First-principles data

Crystal; Space group; System; Functional; Remark; Result; lab value
Ge2ZrF8; C2/m; Cl substituting for F (site 3 of 3), 1 in 32; DFT-LDA; doubtful: it includes the strain energy of another functional's geometry; substitution energy E_sub 2.38 eV; -
V4InC2Sb; P-6m2; (11-20) surface, 6.1 Å film; r2SCAN meta-GGA; -; "average distance from each atom to its closest neighbor 2.163 Å; slab thickness between the outermost nuclei 5.838 Å; shortest interatomic distance 1.930 Å"; -
1T-vanadium(IV) telluride; P-3m1; tantalum atom occupying a vanadium lattice site, 1 in 9; rVV10; doubtful; M_tot per cell 10.23 μB; -
Ca2ScO3; -; (001) film, about 10 Å thick ({110} on the underlying cubic axes); DFT (PBEsol); -; work function φ 3.27 eV; -
rubidium trichlorostannate; Amm2; -; HISS; -; electron effective mass m* 0.39 m_e; -
orthorhombic germanium(II) selenide; -; iron atom occupying a germanium lattice site, 1 in 16; DFT-LDA; doubtful: it includes the strain energy of another functional's geometry; substitution energy E_sub 1.83 eV; -
Sr2Pt4Ga3As (strontium platinum gallium arsenide); C222; neutral missing gallium atom (4-fold site), 30-atom cell; r2SCAN meta-GGA; -; electronic density of states near the Fermi level (within about 0.4 eV) 0.365 states/eV per atom; -
Ag2SeTe2; C2/m; -; mBEEF; -; electronic density of states near the Fermi level (within about 0.2 eV) 0.518 states/eV per atom; -
FeBi2HfO6; P21/c; -; DFT (PBEsol); -; calculated bandgap 0.00 eV; -
N2OZr2 (101) surface; I4/mmm; 3.8 Å film; HSE06 hybrid DFT; -; electron affinity χ 1.69 eV; -
RbKCl2 (rubidium potassium chloride); Fm-3m; (110) slab, 10.8 Å film; r2SCAN meta-GGA; -; electron affinity χ 0.73 eV; -
intermetallic Ti3Fe; Pm-3n; -; r2SCAN+rVV10; -; volume 14.6 Å³/atom; -
Ti2NbSi2 (titanium niobium silicide); P4/mbm; -; r2SCAN meta-GGA; -; electronic density of states near the Fermi level (within about 0.4 eV) 0.477 states/eV per atom; -
hexagonal vanadium diboride; -; neutral interstitial nitrogen, 24-atom cell, B-rich; DFT (PBEsol); -; formation enthalpy 4.63 eV; -
intermetallic IrCo6Ni5 (001) surface; Immm; 5.2 Å film; PBEsol+DMFT; -; "highest long-lived on-site d-electron moment in the paramagnetic (PM) phase 1.692 μB; largest instantaneous d-electron local moment 1.906 μB"; -
MgCd2Zn2O5 (magnesium cadmium zinc oxide); I-4m2; aluminum atom occupying a zinc lattice site, 1 in 10; r2SCAN meta-GGA; -; substitution energy E_sub -3.70 eV; -
WTiMo2S8 (tungsten titanium molybdenum sulfide); P3m1; neutral missing sulfur atom (site 2 of 8), 36-atom cell; MGGAC; -; electronic density of states near the Fermi level (within about 0.4 eV) 0.175 states/eV per atom; -
Ca2Cu4GaSi3 (calcium copper gallium silicide); P-4m2; neutral calcium-on-copper antisite (site 1 of 3), 30-atom cell, from the pure elements; DFT (PBEsol); doubtful; formation enthalpy 2.03 eV; -
α-divanadium pentoxide; -; -; r2SCAN+D3(BJ); -; ΔE_f -2.45 eV per atom; formation enthalpy -370.6 kcal/mol (298.15 K)
Ta3B2; P4/mbm; Se substituting for B, 1 in 12; DFT (PBEsol); -; electronic density of states near the Fermi level (within about 0.4 eV) 0.252 states/eV per atom; -
B20 cobalt monosilicide; P213; cadmium atom occupying a silicon lattice site, 1 in 16; r2SCAN+rVV10; doubtful: the moment doesn't fit the electron count, so bands are partly filled on this k-mesh; "M_tot per cell 2.96 μB; largest local spin magnetic moment μ_spin 0.632 μB"; -
orthorhombic gadolinium orthochromite; -; fluorine atom occupying an oxygen lattice site (4-fold site), 1 in 24; r2SCAN meta-GGA; not the ground state; substitution energy E_sub 0.97 eV; -
tritantalum pentanitride; Cmcm; zirconium atom occupying a tantalum lattice site (site 2 of 2), 1 in 18; HSE06 hybrid DFT; doubtful: the k-mesh, or the interpolation on it, may be too coarse; calculated max. energy gap near E_F 2.279 eV; -
Zr7As4 (zirconium arsenide); P-1; neutral missing arsenic atom (site 3 of 4), 44-atom cell, Zr-rich; r2SCAN meta-GGA; -; formation enthalpy 1.52 eV; -
La5S2Se2Tl; Cm; -; PET-MAD-S 1.6 (machine-learned potential); -; "Voigt–Reuss–Hill shear modulus 33.02 GPa; isotropic Young's modulus in the Voigt–Reuss–Hill (VRH) scheme 86.71 GPa; max. Γ phonon freq. (computed cell) 227.9 cm-1; excess enthalpy over a mechanical mixture of I4/m La5TlSe4 and I4/m La5TlS4 5.166 meV atom⁻¹; ν_VRH 0.313; longitudinal wave velocity of the polycrystalline aggregate 4.297 km/s"; -
GeHgK2Se4 (100) surface; I-42m; 7.9 Å film; vdW-DF3-opt1; -; electron affinity χ 3.72 eV; -
CSi7 (100) surface; I-42m; 12.9 Å film; r2SCAN meta-GGA; -; surface energy 1.87 J m⁻²; -
tungsten dinitride; Fm-3m; -; SCAN; -; electronic density of states near the Fermi level (within about 0.4 eV) 0.593 states/eV per atom; -
Hf2Zr4TiN7; Cm; neutral Zr vacancy (site 4 of 4), 42-atom cell; r2SCAN meta-GGA; -; "average outward breathing displacement of the defect's nearest neighbours 0.068 Å; displacement d_max of the most displaced host atom 0.096 Å"; -
Sr2ZnSb2; Ibam; -; DFT (PBEsol); -; electronic density of states near the Fermi level (within about 0.4 eV) 0.115 states/eV per atom; -
lanthanum aluminium oxide (001) surface; C2/c; 11.3 Å film; SevenNet-l3i5 (machine-learned potential); -; surface energy 0.68 J m⁻²; -
W4Ni3; Cm; -; SOGGA; doubtful: it includes the strain energy of another functional's geometry; ΔE_f 0.22 eV per atom; -